Calculations on tetragonal VRe<sub>8</sub> (I4/mmm) with GGA-PBEsol yield a DOS near E<sub>F</sub> (about ±0.2 eV) of 0.971 states/eV per atom.
Calculations on P3-type NaVS<sub>2</sub> (uniaxially strained by -1% along [11-20]) with GGA-PBEsol (remark: not the ground state) yield a DOS near E<sub>F</sub> (about ±0.2 eV) of 0.993 states/eV per atom, an average Fermi velocity of 0.887 10⁵ m/s, a spin polarization around the Fermi energy of 98.29 %, a max. atomic spin moment m<sub>s</sub> of 1.811 Bohr magnetons, a total energy per atom referenced to zero strain of -0.653 meV/atom and a uniaxial normal stress (compression negative) of 0.240 GPa.
Calculations on tetragonal Ca<sub>2</sub>HfNbSe<sub>6</sub> (P4/mmm) with vdW-DF yield a DOS near E<sub>F</sub> (about ±0.2 eV) of 0.339 states/eV per atom.
With GGA-PBEsol, we obtain for tetragonal NaCuHgSnTe<sub>4</sub> (I-4) a DOS near E<sub>F</sub> (about ±0.2 eV) of 0.093 states/eV per atom.
Calculations on rhombohedral SbInPAs (R3m) (at a pressure of 1 GPa) with SCAN yield a DOS near E<sub>F</sub> (about ±0.2 eV) of 0.174 states/eV per atom and an average Fermi velocity of 4.665 10⁵ m/s.
Calculations on CsCl-type IrAl (biaxial ε<sub>∥</sub> = +1.5%, (111) plane) with LDA (remark: doubtful) yield a DOS near E<sub>F</sub> (about ±0.2 eV) of 0.322 states/eV per atom and an average Fermi velocity of 4.066 10⁵ m/s.
Calculations on hexagonal Hf<sub>4</sub>C<sub>2</sub>AsSe (P-6m2) (-2.25% (0001) biaxial strain, out-of-plane dimension fixed) with v2-sregTM yield a DOS near E<sub>F</sub> (about ±0.2 eV) of 0.293 states/eV per atom.
With LDA, we obtain for tetragonal BaLaMn<sub>2</sub>S<sub>5</sub> (P4/mmm) (biaxial ε<sub>∥</sub> = +1.5%, (001) plane) a DOS near E<sub>F</sub> (about ±0.2 eV) of 0.483 states/eV per atom, a spin polarization around the Fermi energy of -25.40 %, a max. atomic spin moment m<sub>s</sub> of 2.882 Bohr magnetons, a magnetocrystalline anisotropy energy (positive for an easy axis) of -0.019 meV/atom, a magnetocrystalline anisotropy energy density (positive for an easy axis) of -0.151 MJ/m³ and an orbital magnetic moment of the most magnetic element of 0.022 Bohr magnetons.
With r²SCAN, we obtain for monoclinic ordered ZnS<sub>0.4</sub>Se<sub>0.4</sub>Te<sub>0.2</sub> (C2/m) a DOS near E<sub>F</sub> (about ±0.2 eV) of 0.095 states/eV per atom.
With GGA-PBEsol, we obtain for NbS (P-6m2) (-0.75% uniaxial strain along [1-100]) a DOS near E<sub>F</sub> (about ±0.2 eV) of 0.593 states/eV per atom, an average Fermi velocity of 5.902 10⁵ m/s, a total energy per atom referenced to zero strain of 0.636 meV/atom and a uniaxial normal stress (compression negative) of -1.833 GPa.
With r²SCAN, we obtain for tetragonal Hf<sub>5</sub>Ru<sub>4</sub>Co (P4/mmm) a DOS near E<sub>F</sub> (about ±0.2 eV) of 0.367 states/eV per atom.
Calculations on orthorhombic ZrCoSi<sub>3</sub> (Cmmm) with r²SCAN yield a DOS near E<sub>F</sub> (about ±0.2 eV) of 0.292 states/eV per atom.
Calculations on monoclinic BaLaFeTaO<sub>6</sub> (Cm) with r²SCAN yield a DOS near E<sub>F</sub> (about ±0.2 eV) of 0.370 states/eV per atom, a spin polarization around the Fermi energy of -100 % and a max. atomic spin moment m<sub>s</sub> of 3.690 Bohr magnetons.
Calculations on orthorhombic Ti<sub>4</sub>MoSi<sub>3</sub> (Cmmm) with r²SCAN yield a DOS near E<sub>F</sub> (about ±0.2 eV) of 0.825 states/eV per atom.
With r²SCAN-L, we obtain for orthorhombic Co<sub>4</sub>Pd<sub>3</sub>Ni (Immm) a DOS near E<sub>F</sub> (about ±0.2 eV) of 0.816 states/eV per atom, a spin polarization around the Fermi energy of -71.66 % and a max. atomic spin moment m<sub>s</sub> of 1.951 Bohr magnetons.
With MS1, we obtain for tetragonal CrFe<sub>5</sub>Al<sub>2</sub> (I4/mmm) a DOS near E<sub>F</sub> (about ±0.2 eV) of 0.424 states/eV per atom, a spin polarization around the Fermi energy of 76.91 % and a max. atomic spin moment m<sub>s</sub> of 2.581 Bohr magnetons.
With r²SCAN, we obtain for rhombohedral Rh<sub>2</sub>Pd<sub>3</sub> (R-3m) a DOS near E<sub>F</sub> (about ±0.2 eV) of 1.677 states/eV per atom.
With r²SCAN, we obtain for tetragonal Au<sub>2</sub>InBi (P4/mmm) (-2.25% strain along [100], no Poisson relaxation) a DOS near E<sub>F</sub> (about ±0.2 eV) of 0.402 states/eV per atom, an average Fermi velocity of 10.65 10⁵ m/s and a uniaxial normal stress (compression negative) of -2.049 GPa.
With r²SCAN, we obtain for OsNi4 (Immm) (remark: doubtful: the average over energy may be far from the value at the Fermi level itself, and can even change the other way) a DOS near E<sub>F</sub> (about ±0.2 eV) of 1.118 states/eV per atom.
With GGA-PBEsol, we obtain for tetragonal NbRh<sub>2</sub>Fe (P4/mmm) a DOS near E<sub>F</sub> (about ±0.2 eV) of 0.965 states/eV per atom, an average Fermi velocity of 2.865 10⁵ m/s, a spin polarization around the Fermi energy of -61.49 %, a max. atomic spin moment m<sub>s</sub> of 2.809 Bohr magnetons, a magnetocrystalline anisotropy energy (positive for an easy axis) of 0.006 meV/atom and a magnetocrystalline anisotropy energy density (positive for an easy axis) of 0.064 MJ/m³.
Calculations on MoRu6Co (Cmm2) (-0.8% uniaxial strain along [010]) with r²SCAN yield a DOS near E<sub>F</sub> (about ±0.2 eV) of 0.927 states/eV per atom, a total energy per atom referenced to zero strain of 1.452 meV/atom and a uniaxial normal stress (compression negative) of -4.131 GPa.
With rVV10, we obtain for CdI2-type titanium ditelluride (uniaxially strained by -0.5% along [11-20]) a DOS near E<sub>F</sub> (about ±0.2 eV) of 0.519 states/eV per atom, an average Fermi velocity of 3.775 10⁵ m/s, a total energy per atom referenced to zero strain of 0.127 meV/atom and a uniaxial normal stress (compression negative) of -0.326 GPa.
With HSE06, we obtain for hexagonal La<sub>2</sub>PtP<sub>2</sub> (P6<sub>3</sub>/mmc) (same cell size and shape as La<sub>2</sub>PtAs<sub>2</sub>) a DOS near E<sub>F</sub> (about ±0.2 eV) of 0.084 states/eV per atom.
Calculations on hexagonal YCuPb (P6<sub>3</sub>/mmc) with GGA-PBEsol yield a DOS near E<sub>F</sub> (about ±0.2 eV) of 0.356 states/eV per atom.
With r²SCAN+rVV10, we obtain for monoclinic SnMoSe<sub>4</sub> (C2/m) a DOS near E<sub>F</sub> (about ±0.2 eV) of 0.544 states/eV per atom.
With GGA-PBEsol, we obtain for rhombohedral ordered Cd<sub>0.6</sub>Zn<sub>0.4</sub>Se<sub>0.6</sub>Te<sub>0.4</sub> (R3m) (at a pressure of 4 GPa) a DOS near E<sub>F</sub> (about ±0.2 eV) of 0.275 states/eV per atom.
With GGA-PBEsol, we obtain for tetragonal Hf<sub>5</sub>MoIr<sub>4</sub> (P4/mmm) a DOS near E<sub>F</sub> (about ±0.2 eV) of 0.611 states/eV per atom.
Calculations on rhombohedral Bi<sub>3</sub>Se<sub>4</sub> (R-3m) (at a pressure of 0.5 GPa) with r²SCAN+D3(BJ) yield a DOS near E<sub>F</sub> (about ±0.2 eV) of 0.387 states/eV per atom.
With LAK, we obtain for B11 TiAg (P4/nmm) (uniaxially strained by +1.6% along [110]) a DOS near E<sub>F</sub> (about ±0.2 eV) of 0.356 states/eV per atom.
With GGA-PBEsol, we obtain for monoclinic NbW<sub>2</sub>AgAl<sub>5</sub> (C2) (biaxial ε<sub>∥</sub> = +1%, (100) plane) (remark: doubtful: it relaxed to a cell whose proportions differ from the given one's by over 8%) a DOS near E<sub>F</sub> (about ±0.2 eV) of 0.540 states/eV per atom, a total energy per atom referenced to zero strain of 1.688 meV/atom and an avg. in-plane stress (+ = tension) of 1.734 GPa.
Calculations on α-TiPt (uniaxially strained by +1.5% along [010]) with GGA-PBEsol yield a DOS near E<sub>F</sub> (about ±0.2 eV) of 1.077 states/eV per atom, an average Fermi velocity of 3.066 10⁵ m/s, a total energy per atom referenced to zero strain of 3.395 meV/atom and a uniaxial normal stress (compression negative) of 4.759 GPa.
Calculations on cubic SmNiO<sub>3</sub> (samarium nickelate) (Pm-3m) (initialized in Pm-3m symmetry) with rVV10+U+SOC yield a DOS near E<sub>F</sub> (about ±0.2 eV) of 0.108 states/eV per atom, a max. atomic spin moment m<sub>s</sub> of 4.864 Bohr magnetons and a max. abs. orbital moment on a single atom of 1.479 Bohr magnetons.